Calculated properties

SbBO$_3$ (#2), two-dimensional crystal, 2 layers thick by LDA → electron affinity χ 3.0 eV
ZrTeHI, Sb substituting for Te in a sheet, 1 in 9 by HSE (remark: doubtful) → electron affinity χ 3.7 eV
Rb$_3$LaCl$_6$ (010) surface (#12), 16.0 Å thick film by AM05 → electron affinity χ 1.9 eV
MgBeSe$_2$ (11$\bar{2}$0) surface (#156), 7.8 Å thick film by GGA-PBEsol → electron affinity χ 3.0 eV
NaSnF$_2$Br (010) surface (#11), 4.0 Å thick film by MVS → electron affinity χ 1.5 eV
BaBi2F12 (P-1), sheet, 1 layer by HISS → electron affinity χ 7.1 eV
YAl$_3$O$_6$, (100)-oriented film, roughly 10 angstroms thick, using the ordered phase's crystallographic axes, outermost aluminum atoms replaced by lutetium by MS1 → electron affinity χ 1.2 eV
zinc molybdate (ZnMoO$_4$) (#14), (010)-oriented surface, 10.2 Å thick film by GGA-PBEsol → electron affinity χ 4.0 eV
HfZrS$_3$Se (#12), two-dimensional crystal, 2 layers thick by rVV10 → electron affinity χ 5.4 eV
BaIrP (001) surface (#64), 3.8 Å thick film by HSE → electron affinity χ 3.6 eV
Rb$_2$PdF$_3$Cl (110) surface (#38), 5.3 Å thick film by HSE → electron affinity χ 2.4 eV
silver antimony sulfide (AgSbS$_2$) (#13), (010)-oriented surface, 11.4 Å thick film by GGA-PBEsol → electron affinity χ 3.9 eV